Calculated properties

When randomly placed Br atoms on Ta sites in Ta [Im-3m] (3.0 per 100 lattice sites) is calculated with PBEsol, the shortest Br–Br distance is 3.33 Å, the d_min(Br–Ta) is 2.64 Å and the shortest Ta–Ta distance is 2.73 Å.